Simulation summary

formula	space group	case	theory	calculated E_gap [eV]
orthorhombic Ag5Au6Ge	Immm, No. 71	-	r2SCAN+SOC	0.00
orthorhombic AuLaSi	Cmcm, No. 63	-	DFT-HSE06	0.00
MnFe2PdNi2	P4/mmm	(110) surface, 7.4 Å film	DFT-HSE06	0.00
tetragonal Ga2AuRh2MnTi2	P-4m2, No. 115	-	TM	0.00
rhombohedral Cu3Au2(0001) surface	R-3m, No. 166	14.3 Å film	DFT-HSE06	0.00
Cs2PdTe2	Immm	(010) surface, 12.3 Å film	DFT-HSE06	0.68
Rh2ZnGe	P4/mmm	(110) surface, 4.2 Å film	DFT-HSE06	0.00
hexagonal SnRuMg2(0001) surface	P63/mmc, No. 194	8.6 Å film	DFT-HSE06	0.00
rhombohedral Cd2CsBO3Cl2	R32, No. 155	-	DFT-PBEsol	2.61
trigonal Co2CdF6	P-31m, No. 162	-	r2SCAN+rVV10	1.66
monoclinic Mg3CaB16	Pm, No. 6	-	vdW-DF2	0.35
Al2InZn2	-	(100) slab, about 10 Å thick (on the ordered crystal's own axes), with Tl for the outermost In	HISS	0.00
hexagonal Al3CuNiPdHf3	P-6, No. 174	-	DFT-HSE06	0.00
orthorhombic InPt3Rh(001) surface	Cmcm, No. 63	3.9 Å film	HSE12	0.00
tetragonal VAuAg2S4(100) surface	I-42m, No. 121	8.3 Å film	DFT-HSE06	0.69
V5Mo	Cmmm	-	r2SCAN+SOC	0.00